First-principles data

PBEsol gives CaNRhSi (space group P4/nmm, no. 129) a density of states within about 0.2 eV of the Fermi level of 0.157 states/eV per atom, a shear modulus (Hill average) of 60.50 GPa, a Young's modulus (Hill average) of 156.5 GPa, an elastic constant C11 of 164.9 GPa, an elastic constant C12 of 94.93 GPa and an elastic constant C13 of 97.22 GPa.
r²SCAN+rVV10 predicts that Ir2Ti (space group Cmmm, no. 65) has a density of states within about 0.2 eV of the Fermi level of 0.562 states/eV per atom.
HSE06 predicts that AlNbRhRu (space group I-4m2, no. 119) (same cell size and shape as NbRuNiAl) has a density of states within about 0.2 eV of the Fermi level of 0.236 states/eV per atom and a mean Fermi velocity of 7.874 10⁵ m/s.
PBEsol gives AgAlIrMg (space group F-43m, no. 216) a density of states within about 0.2 eV of the Fermi level of 0.353 states/eV per atom, a mean Fermi velocity of 8.433 10⁵ m/s, a shear modulus (Hill average) of 45.89 GPa, a Young's modulus (Hill average) of 124.4 GPa, an elastic constant C11 of 168.7 GPa and an elastic constant C12 of 130.8 GPa.
MS1 gives C2GePb3 (space group Imm2, no. 44) a density of states within about 0.2 eV of the Fermi level of 0.166 states/eV per atom.
r²SCAN+SOC gives CrIrRu5Ti (space group Amm2, no. 38) (under 8 GPa pressure) a density of states within about 0.2 eV of the Fermi level of 0.952 states/eV per atom.
HSE06+D3(BJ) gives 1T-SiTe2 ([11-20] axis strained by +2%, remaining dimensions unchanged) (remark: doubtful) a density of states within about 0.2 eV of the Fermi level of 0.316 states/eV per atom.
optB88-vdW predicts that Hf2NZr (space group Cmmm, no. 65) ([010] axis strained uniaxially by +2.4%) has a density of states within about 0.2 eV of the Fermi level of 0.485 states/eV per atom and a mean Fermi velocity of 3.670 10⁵ m/s.